Calculated properties

TiPtCuZn (I-4m2) by PBEsol (remark: doubtful) -> ħω_p,ab 3.909 eV
LaInAlGe2 (P3m1), on the lattice of SrInAlGe2 by PBEsol (remark: doubtful) -> ħω_p,ab 4.489 eV
intermetallic MgLa4Ga (P4/mmm) by PBEsol -> ħω_p,ab 4.149 eV, unscreened plasma frequency along c 2.231 eV, orientation-averaged ρλ product 13.85 10⁻¹⁶ Ω m², ab-plane ρ × λ 10.75 10⁻¹⁶ Ω m², ρ0λ along c 32.78 10⁻¹⁶ Ω m²
LaScSe2 (lanthanum scandium selenide) (R3m) by PBEsol (remark: doubtful) -> ħω_p,ab 2.681 eV, unscreened plasma frequency along c 1.958 eV
TaNiP (tantalum nickel phosphide) (P-6m2), fixed HfNiP cell by PBEsol (remark: doubtful) -> ħω_p,ab 1.679 eV
Zr2Si (zirconium silicide) (P6_3/mmc) by PBEsol (remark: doubtful) -> ħω_p,ab 1.879 eV, ab-plane ρ × λ 53.74 10⁻¹⁶ Ω m², ρ0λ along c 18.91 10⁻¹⁶ Ω m²
intermetallic Ru2Co (P-62m) by PBEsol (remark: doubtful) -> ħω_p,ab 4.149 eV
D022 NbAl3 (I4/mmm) by PBEsol (remark: doubtful) -> ħω_p,ab 1.612 eV, ρ0λ along c 67.20 10⁻¹⁶ Ω m²
intermetallic Zr2PdZn (P4/mmm) by r2SCAN (remark: doubtful) -> ħω_p,ab 4.315 eV
VAu3 (I4/mmm) by PBEsol (remark: not the ground state) -> ħω_p,ab 3.961 eV, unscreened plasma frequency along c 3.241 eV, orientation-averaged ρλ product 12.47 10⁻¹⁶ Ω m², ab-plane ρ × λ 11.71 10⁻¹⁶ Ω m², ρ0λ along c 14.36 10⁻¹⁶ Ω m², Poisson's ratio νH in the Hill approximation 0.374
Sc2SnN (R-3m) by r2SCAN (remark: doubtful) -> ħω_p,ab 4.678 eV, unscreened plasma frequency along c 1.982 eV, ρ0λ along c 63.31 10⁻¹⁶ Ω m²
TiNbP2 (titanium niobium phosphide) (P-3m1) by PBEsol (remark: doubtful) -> ħω_p,ab 3.912 eV